Computed values

According to RPBE on rescaled rev-vdW-DF2 geometries, substitutional Nb at the Co site 4.3 Å below the Co/Si-terminated CoSi(100) surface (remark: the same calculation in rev-vdW-DF2 missed its lab check on pure metals; the clean slab may be magnetic) has a substitution energy of Nb for Co relative to solid Nb and ferromagnetic bulk Co of 2.33 eV. At the r2SCAN+rVV10 level, a near-interface Ge dangling bond backed by three Ge, HfO2 on Ge(001) (0.7 Å into the Ge from interface 2, the lower (001) face of Ge against HfO2, total charge 0, reaction: among the atoms of Ge• + HCl, a step that breaks Ge-Ge, Hf-O and O-H and forms Ge-H and Hf-Cl) (remark: one path at one site in one model; a more direct path may be much lower; the start was held apart, and is no minimum; more than one step, with one saddle converged; not checked against measurements) shows a forward reaction barrier of 1.91 eV. According to r²SCAN, a free-standing 1.24 nm thick (100) film of CoSi2 (space group Fm-3m) (9 atomic layers, both faces Si-terminated, with 7.1 O atoms/nm² adsorbed in an ordered layer on the top face) (remark: magnetic here, unlike the bulk, perhaps spuriously) has an optimized spacing between layers 1 and 2, counted from the top surface of 1.162 Å, an optimized spacing between layers 2 and 3, counted from the top surface of 1.476 Å and an optimized spacing between layers 3 and 4, counted from the top surface of 1.284 Å. At the r2SCAN on HSE06 geometries level, a Se dopant on an O site in monoclinic ZrO2 (space group P21/c) (charge +3, spin 1/2, on the O site with 3 Zr at a mean 2.09 Å, about C1 symmetry, nucleus: Zr with 7 O at 2.03 to 2.30 Å and 1 Se at 3.54 Å, 3.54 Å from the atom with the most spin) (remark: this charge is never the stable one; the isotropic part lacks core polarization; in a test radical the isotropic part was over 25% off the all-electron value) shows a b(⁹¹Zr) (axial hf coupling, A∥ = a + 2b) of -1.42 MHz. At the LC-ωPBE-D3(BJ)/SMD//B3LYP-D4 level, the aqueous AlF2(H2O)-NHAl(OH)2(H2O) + HF2⁻ reaction (Al–N cleavage, AlN cluster model) (3 additional explicit H₂O, etchant at 1 mol L⁻¹, path starting with binding of the new group at the metal center) (remark: this method missed its lab check; includes the metal's uptake of water; the metal may hold too few waters; forms with a further bridge, which can be much lower, were left out) shows a Gibbs free energy of the reactant complex relative to the separated reactants at 25 °C of -7.6 kJ/mol, an activation free energy from the separated reactants to the first transition state (Al–F bond formation) at 25 °C of 10.1 kJ/mol, a ΔG(INT1) at 25 °C relative to separated reactants (scissile bond intact, incoming non-water ligand coordinated to the metal) of -29.3 kJ/mol, a Gibbs energy at 25 °C of the second transition state, where the aluminum–fluorine bond forms, referenced to infinitely separated reactants of -6.6 kJ/mol, a G(INT2) − G(separated reactants) at 25 °C (bond intact, new non-aqua ligand on the metal) of -43.4 kJ/mol and a ΔG(TS3, Al–N cleavage) vs. separated reactants at 25 °C of -5.7 kJ/mol. According to HSE06, diffusion of the Ga(Zn)-Va(Zn) complex in sphalerite (ZnS) (path: the lowest for long-range travel, charge -1) (remark: not checked against measurements) has a migration barrier of 1.68 eV, a volume of migration, defined as +∂Em/∂p of -5.5 Å3, a strain derivative of the migration barrier for biaxial strain in the (001) plane (tensile positive), minimum over orientations of -30 meV/%, a biaxial strain sensitivity of the activation energy for migration, (001) plane, tension positive, signed maximum over orientations of 124 meV/%, a smallest signed change in migration barrier per unit tensile strain over all orientations, uniaxial stress along [110] of -15 meV/% and a (∂Em/∂ε)_max over orientations, uniaxial stress along [110], tension positive of 74 meV/%. At the HSE06 on r2SCAN geometries level, an H atom (of a hydroxyl; nearest O at 0.994 and 1.62 Å; its O has Ga at 1.91 Å (which has 4 O), Ga at 2.27 Å (6 O), In at 2.59 Å (6 O)) at an O vacancy holding two H (charge +2; as one H on metal and a hydroxyl; the missing O was bonded to 2 In and 1 Ga; nearest metals Ga at 1.9 Å, In at 2.3 Å, In at 2.4 Å, In at 3.4 Å and Ga at 3.5 Å) in amorphous ternary oxide containing indium and gallium in a mole ratio of 1 to 2 (remark: such values missed their lab check, which had only other elements; a learned potential made the glass; includes a lasting rearrangement of the glass) shows a C_Q (e²qQ/h) of ²H of 0.207 MHz and an EFG asymmetry parameter η of 0.10. At the HSE06 (partly with r2SCAN force constants) + T-matrix and Boltzmann transport level, an interstitial Ni atom in zincblende AlP (space group F-43m) (uncharged defects, concentration 1×10^20 cm^-3) (remark: the same calculation in r2SCAN missed its lab check; rough, as an atom is too loosely held to be harmonic) shows an average phonon-defect scattering rate at 1 THz due to force-constant changes only of 0.032 ns⁻¹, an average phonon-defect scattering rate at 1.5 THz due to force-constant changes only of 0.23 ns⁻¹, an average phonon-defect scattering rate at 2 THz due to force-constant changes only of 1.3 ns⁻¹, an average phonon-defect scattering rate at 3 THz due to force-constant changes only of 110 ns⁻¹, an average phonon-defect scattering rate at 4 THz due to force-constant changes only of 110 ns⁻¹ and an average phonon-defect scattering rate at 6 THz due to force-constant changes only of 54 ns⁻¹. According to HSE06, near-interface Al_Zr in an a-ZrO2/a-Al2O3 stack (d = 2.7 Å from interface 1 into a-ZrO2, local coordination 8 × O) (remark: one site in one model; a metastable level; not converged with the cell's size; this method missed its lab check) has an E(0/-1) − EV, with EV of amorphous ZrO2 of 1.18 eV, an EC − Et (0/-1, a-ZrO2) of 3.88 eV, an E(0/-1) − EV, with EV of amorphous Al2O3 of 1.22 eV and an EC − Et (0/-1, a-Al2O3) of 4.22 eV. At the r2SCAN+rVV10 level, a shorted capacitor of polar (Pca21) Hf0.5Zr0.5O2 (111) between Ir(111) electrodes (6 cation planes thick, ordered alloy, fcc Ir strained to fit the film, abrupt single-domain model, polarization counted from cubic fluorite, with 1/2 F added for each outermost cation at its top interface, polarized toward the top interface, at the interface that the polarization points away from) (remark: not checked against measurements) shows a surface density of contacts between the film's O and the electrode's Ir of 8.8 per nm², a d_min(O_film–Ir_electrode) of 1.98 Å, a mean separation of film O and electrode Ir atoms in contact across the interface of 2.14 Å, a surface density of contacts between the film's Hf and the electrode's Ir of 15.5 per nm², a d_min(Hf_film–Ir_electrode) of 3.00 Å and a mean separation of film Hf and electrode Ir atoms in contact across the interface of 3.45 Å. At the HSE06 ΔSCF on r2SCAN+rVV10 geometries level, a C atom (bonded to 3 H and C; one of 8 alike) of intact adsorbed Hf(OiPr)4 on amorphous SiO2 with 4.1 OH per nm² (coverage 0.34 per nm²) (remark: its lab check passed, but had no case like this; one small patch, and a learned potential made the glass; the surface is metastable, as it has a lower form; at best metastable, as a reacted form is lower) shows a C 1s BE (vs. E_vac of the adsorbate-free surface, one-point calibration to experiment) of 289.98 eV. At the HSE06 level, a Si dangling bond (backed by three C) with P in place of the Si near the interface of nitrided SiO2 on the polar faces of 4H-SiC (0.7 Å into the 4H-SiC from interface 1, the Si face, (0001), of 4H-SiC against nitrided SiO2) (remark: one site in one model; this method missed its lab check) shows an isotropic P-31 hyperfine coupling of the atom with the largest spin density, charge state +1 of 933.2 MHz.